Calculations on a (111) slab of LiAl3 (about 12 Å thick, with Mg for the outermost Al) with DFT (PBEsol) (remark: doubtful) yield a density of states within about 0.2 eV of the Fermi level of 0.349 states/eV per atom.